{"formula": "Ag2GaBSe4", "sg": "I-4", "case": "(101) facet, terminated by Se over B, from the bulk band edges", "xc": "r²SCAN", "ionization energy [eV]": 5.80}
{"formula": "cubic perovskite strontium zirconium oxide", "case": "(210) facet, terminated by ZrO2 over SrO, from the bulk band edges", "xc": "HSE06", "ionization energy [eV]": 6.07}
{"formula": "CuAuGa2O4", "sg": "P-6m2", "case": "(10-10) facet, terminated by CuO2 over 2 Ga, from the bulk band edges", "xc": "HSE06", "ionization energy [eV]": 5.52}
{"formula": "CuCo4GaS8", "sg": "F-43m", "case": "(110) facet, terminated by CuCo2GaS4 over 2 S, from the bulk band edges", "xc": "HSE06", "ionization energy [eV]": 5.77}